Os [P63/mmc], free-standing 0.65 nm thick (0001) film, 3 atomic layers, with 7.7 H atoms/nm² adsorbed in an ordered layer on the top face
functional: RPBE on rescaled r2SCAN geometries
remark: not checked against measurements
hydrogen adsorption energy ΔE_ads per adatom (referenced to ½ H2, negative if favorable, without zero-point correction): -0.28 eV

TiSi2 [Fddd], free-standing (111) slab, 0.87 nm thick,, a < b < c setting, 14 atomic layers, Si-terminated on both faces with the cut 0.28 Å above the next Si layer, ordered H adlayer of 4.4 atoms/nm² on the top face
functional: RPBE on rescaled r2SCAN geometries
remark: not checked against measurements; for the clean film: partly reconstructed from the ideal cut
hydrogen adsorption energy ΔE_ads per adatom (referenced to ½ H2, negative if favorable, without zero-point correction): -0.16 eV